DFT results

1. In0.125Al0.75Ga0.125As/AlAs0.625Sb0.375, pseudomorphic on InP(110): HSE06+SOC electron barrier from In0.125Al0.75Ga0.125As into AlAs0.625Sb0.375 0.174 eV, hole barrier from In0.125Al0.75Ga0.125As into AlAs0.625Sb0.375 -0.213 eV, theoretical energy gap of In0.125Al0.75Ga0.125As 1.61 eV, theoretical energy gap of AlAs0.625Sb0.375 1.57 eV
2. Cd0.0625Mg0.9375Se0.6875Te0.3125/InAs on InAs(110): HSE06+SOC (remark: this method failed a lab check: barrier for electrons) electron barrier from Cd0.0625Mg0.9375Se0.6875Te0.3125 into InAs -1.27 eV